Simulation summary

Crystal & Case & Method & Remark & Energy of a triplet state above the singlet [eV] \\
\hline
free-standing HfO$_{2}$ slab (parent phase: polar orthorhombic Pca21, orientation: (001), cation layers: 6) & polar axis c, 1×2 cell, with 1 × (O²⁻ added on the positive face and O²⁻ taken off on the negative face) per 52 Å² cell & r2SCAN+rVV10 & not checked against measurements; rough & 4.6 \\